{"formula": "barium oxide (BaO)", "sg": "R3c", "experimental value": "BaO (Fm-3m): formation enthalpy -133.5 kcal/mol, or -2.895 eV/atom (298 K)", "xc": "r²SCAN", "formation enthalpy [eV per atom]": -2.60}
{"formula": "Sb₂SiS₆", "sg": "C2/c", "xc": "r2SCAN+rVV10", "formation enthalpy [eV per atom]": -0.43}
{"formula": "CaIn₂O₂", "sg": "P-3m1", "case": "NM calculation", "xc": "r²SCAN", "formation enthalpy [eV per atom]": -1.78}
{"formula": "Y₂Si₂B", "sg": "Amm2", "xc": "r²SCAN", "formation enthalpy [eV per atom]": -0.73}
{"formula": "MgZnBeO3", "sg": "Cmc21", "xc": "r²SCAN", "formation enthalpy [eV per atom]": -2.47}
{"formula": "RuV₂O₆", "sg": "Pc", "xc": "r2SCAN+U", "formation enthalpy [eV per atom]": -2.06}
{"formula": "Tc₃MnC", "sg": "Pm-3m", "xc": "r²SCAN", "formation enthalpy [eV per atom]": 0.07}
{"formula": "RaBaSiO₄", "sg": "Pnma", "xc": "r²SCAN", "formation enthalpy [eV per atom]": -3.22}
{"formula": "ZrTiS₆", "sg": "Pm", "xc": "r2SCAN+rVV10", "formation enthalpy [eV per atom]": -1.28}
{"formula": "KNa₁₃LaTcSi₄O₂₀", "sg": "P1", "xc": "r²SCAN", "formation enthalpy [eV per atom]": -2.32}
{"formula": "ScIn₂S₄", "sg": "Imma", "xc": "r²SCAN", "formation enthalpy [eV per atom]": -1.18}
{"formula": "HfNiAs2", "sg": "R-3m", "xc": "r2SCAN+rVV10", "formation enthalpy [eV per atom]": -0.72}